Computed values

PET-MAD-S 1.6 (machine-learned potential) predicts that Fr$_{3}$As (P6$_{3}$/mmc) has an energy of formation of -0.24 eV/atom.

HSEsol gives a (001)-cut slab of Hf$_{2}$O (ca. 8 Å thick) a calculated band gap of 0.00 eV.

HSE06 gives ordered Sc$_{2}$S$_{2.5}$Se$_{0.5}$ (C2/m) an energy of formation of -2.05 eV/atom.

HSE06 gives a GaAl$_{2}$As$_{3}$(100) slab (Pmn2$_{1}$) (slab thickness = 6.0 Å) an ionization energy of 5.71 eV.

PBEsol gives a PrB$_{4}$(100) slab (P4/mbm) (slab thickness = 3.6 Å) a surface energy of 2.28 J/m2.

r²SCAN+SOC gives the neutral point defect Kr$_{i}$ in ZrPd$_{12}$Bi$_{3}$ (P4/mmm) (vs. pure elements, 32 atoms/cell) (remark: doubtful: it includes the strain energy of another functional's geometry) a defect formation energy of 5.96 eV.

r2SCAN predicts that a ScFe$_{4}$As$_{2}$(100) slab (P4$_{2}$/mnm) (slab thickness = 6.9 Å) (remark: doubtful) has a work function of 4.49 eV.

PBEsol+DMFT gives SrRhGa$_{6}$ (P4/mmm) a largest lasting moment of a d shell in the paramagnet of 0.035 μB and a largest instantaneous moment of a d shell of 1.113 μB.

PET-OMAD-S (machine-learned potential) gives In$_{4}$AgAu$_{7}$Bi$_{2}$Sb$_{2}$ (Cm) a bulk modulus of 84 GPa.

SevenNet-0 (machine-learned potential) gives a ZrNbN(100) slab (P4/nmm) (slab thickness = 6.6 Å) a surface energy of 1.67 J/m2.

r²SCAN+SOC predicts that the point defect As$_{Si}$ (site 2 of 3) in La$_{2}$TiIr$_{3}$Si$_{4}$ (C222) (1 of 12 replaced) has a density of states within about 0.4 eV of the Fermi level of 0.576 states/eV per atom.

HSE06 predicts that AuCu$_{3}$ (I4/mmm) has a density of states within about 0.4 eV of the Fermi level of 0.239 states/eV per atom.

WC gives Y$_{4}$Ag (I4/mmm) a density of states within about 0.4 eV of the Fermi level of 1.470 states/eV per atom.

r2SCAN predicts that the neutral point defect V$_{As}$ (5-fold site) in NpAs$_{2}$ (P4/nmm) (supercell of 24 atoms, under arsenic-rich conditions) (remark: doubtful: it includes the strain energy of another functional's geometry) has a defect formation energy of 1.65 eV.

r2SCAN predicts that the neutral point defect V$_{P}$ (site 3 of 4) in ordered Ta$_{0.5}$Nb$_{0.5}$P (C2) (36-atom supercell) has a mean outward shift of the defect site's first shell of neighbours of 0.017 Å and a largest shift of a host atom of 0.050 Å.

r2SCAN predicts that Ti substituting for Sc in Mg2ScTaO6 (R3) (1 in 4) has a lattice constant a of 5.195 Å, a lattice constant c of 13.99 Å, a mean distance from the doped site to its 6 nearest neighbours of 2.080 Å and a change in volume per atom of -0.621 %.